Simulation summary

Ba$_2$SbBr (space group R$\bar{3}$m)
functional: r2SCAN
mean atomic volume: 42.8 Å³ per atom

chalcopyrite AlInAs$_2$ (space group I$\bar{4}$2d)
functional: r2SCAN
mean atomic volume: 25.4 Å³ per atom

LiRe2Al (space group P4mm)
functional: PBEsol
mean atomic volume: 13.8 Å³ per atom

Pt$_{56}$Ni$_7$La (space group Fm$\bar{3}$m)
functional: r2SCAN
mean atomic volume: 15.1 Å³ per atom

Ni$_8$OSe$_{15}$ (space group Cm)
functional: r2SCAN
mean atomic volume: 18.0 Å³ per atom

Zr$_2$Be$_3$O$_7$ (space group P$\bar{4}$2$_1$m)
functional: r2SCAN
mean atomic volume: 9.2 Å³ per atom

Hf3Pd4As4 (space group Pm)
functional: r2SCAN
mean atomic volume: 17.9 Å³ per atom

Cu$_3$LiSiSe$_4$ (space group Pnma)
functional: r2SCAN
mean atomic volume: 19.2 Å³ per atom